## HgAsP in R3m
r²SCAN results
remark: without LO-TO splitting
ω_max(Γ): 427 1/cm

## Ba2GaBiO6 in Fm-3m
MACE-MPA-0+D3(BJ) (machine-learned potential) results
atomic volume: 14 Å^3/atom

## Au3Cu5 in Cmmm
r²SCAN results
lowest optical phonon frequency at Γ (imaginary shown as negative): 61.34 1/cm

## ordered TcAs1.5P2.5 in P1, no. 1
HSE06 results
theoretical band gap Eg: 0.8 eV

## Ag2HgSnSe2Te2 in Fmm2
PBEsol results
formation enthalpy: -0.1 eV/atom

## CaMg2O8Sb2 in P-3, no. 147
r²SCAN results
remark: doubtful
directional harmonic mean hole mass ⟨1/mh*⟩⁻¹: 5.596 m0

## Ba4Pd4SeTe3 in Imm2, no. 44
HSE06 results
theoretical band gap Eg: 0.6 eV

## BrClILi3 in Cc, no. 9
r²SCAN results
formation enthalpy: -1.8 eV/atom

## AlGaN5Y3 in R3m, no. 160
PBEsol results
lowest optical phonon frequency at Γ (imaginary shown as negative): 22.13 1/cm

## Ge11Sn3 in R3m, no. 160
PET-OMAD-S (machine-learned potential) results
atomic volume: 25 Å^3/atom

## WSCl4 in P-1
r2SCAN+D3(BJ) results
remark: without LO-TO splitting
ω_max(Γ): 572 1/cm

## CNTaV in Imm2, no. 44
HSE06 results
theoretical band gap Eg: 0.0 eV

## Ge3PtSr in I4mm, no. 107
PBEsol results
remark: without LO-TO splitting
ω_max(Γ): 231 1/cm

## AgAu4Sn3 in Pmm2, no. 25
optB88-vdW results
remark: doubtful: it relaxed to a cell whose proportions differ from the given one's by over 8%
atomic volume: 23 Å^3/atom

## ordered AlAs0.8Sb0.2 in I-4, no. 82
BLYP results
theoretical minimum direct band gap: 2.049 eV

## Br3FK2V in Immm, no. 71
r2SCAN+D3(BJ)-ATM results
remark: not the ground state
atomic volume: 26 Å^3/atom

## BCl2KO3Zn2 in R32, no. 155, +1.5% biaxial strain in the (0001) plane, other dimensions held
PBEsol results
remark: without LO-TO splitting
ω_max(Γ): 1228 1/cm

## ordered Hf0.5Ti0.5Ge2 in Amm2, no. 38
HSE06 results
K0: 121 GPa

## monteponite (cadmium monoxide), +1.6% biaxial strain in the (001) plane
TM results
electronic density of states near the Fermi level (within about 0.2 eV): 0.197 states/eV per atom
mean magnitude of the group velocity on the Fermi surface: 2.169 10⁵ m/s
E(ε) − E(0): 4.506 meV per atom
direction-averaged in-plane stress σip (positive for tension): 3.451 GPa

## Al2O7Si2 in C2/m, no. 12
AM05 results
atomic volume: 10 Å^3/atom

## In2S3 (diindium trisulfide) in Imm2, no. 44, +2% uniaxial strain along [100]
HSE12 results
theoretical band gap Eg: 2.2 eV
experimental value: unstrained In2S3 (β, I41/amd): band gap 2.1 eV (indirect)

## Br7RbSc2 in Cmmm, no. 65
PET-MAD-S 1.6 (machine-learned potential) results
G_VRH: 15.71 GPa
aggregate Young's modulus Y (VRH): 40.54 GPa
ν_VRH: 0.290
speed of sound (longitudinal, polycrystalline): 3.721 km s⁻¹
polycrystalline transverse sound velocity: 2.022 km s⁻¹
Debye temperature derived from elastic moduli: 212.1 K

## Co2Sn3 in P-3m1, on the lattice of Co2In3
SevenNet-l3i5 (machine-learned potential) results
lowest optical phonon frequency at Γ (imaginary shown as negative): 54.07 1/cm

## Br2I4Li2Te in C2, no. 5
rVV10 results
atomic volume: 33 Å^3/atom

## As4Cu3ReV4 in I4mm, no. 107
PET-MAD-S 1.6 (machine-learned potential) results
Debye temperature derived from elastic moduli: 317.0 K

## BLaNPt in P4/nmm, no. 129
LDA results
atomic volume: 14 Å^3/atom

## ClLaSe in Pmmn, no. 59
r2SCAN+D3(BJ) results
unit-cell parameter a: 4.739 Å
b-axis lattice constant: 5.234 Å
lattice parameter c: 7.096 Å
volumetric mass density: 4.780 g/cc
mean nearest-neighbour (NN) spacing: 2.958 Å
mean separation ⟨d⟩ between selenium and its 4 closest neighbors: 2.964 Å

## Pd4CuGaP in P4/mmm
PET-OMat-S (machine-learned potential) results
atomic volume: 15 Å^3/atom

## BiO2Y2 in I4/mmm, no. 139, +1.2% biaxial strain in the (100) plane
r²SCAN results
atomic volume: 20 Å^3/atom

## BrCl2NbO in C2/m, no. 12
r2SCAN+D3(BJ) results
lowest optical phonon frequency at Γ (imaginary shown as negative): -131.4 1/cm

## full-Heusler Pd2SnTi
PBEsol+D3(BJ)-ATM results
electronic density of states near the Fermi level (within about 0.2 eV): 0.608 states/eV per atom
mean magnitude of the group velocity on the Fermi surface: 3.426 10⁵ m/s

## GaAlAsN in P3m1
PBEsol results
electronic density of states near the Fermi level (within about 0.2 eV): 0.089 states/eV per atom